NbVP (Pnma) | DFT (r2SCAN) | optical reflectivity R at 450 nm 53 % | optical reflectivity R at 550 nm 56 % | optical reflectivity R at 633 nm 58 % | optical reflectivity R at 650 nm 59 %
Hf12Al3Sn (P4/mmm) | DFT (r2SCAN) | optical reflectivity R at 450 nm 54 % | optical reflectivity R at 550 nm 59 % | optical reflectivity R at 633 nm 57 % | optical reflectivity R at 650 nm 57 %
Pr3Ni4Ge4 (Immm) | DFT (r2SCAN) | optical reflectivity R at 450 nm 43 % | optical reflectivity R at 550 nm 49 % | optical reflectivity R at 633 nm 54 % | optical reflectivity R at 650 nm 55 %
Ca2Au3Zn4Ge (P-4m2) | DFT (r2SCAN) | optical reflectivity R at 450 nm 68 % | optical reflectivity R at 550 nm 73 % | optical reflectivity R at 633 nm 71 % | optical reflectivity R at 650 nm 71 %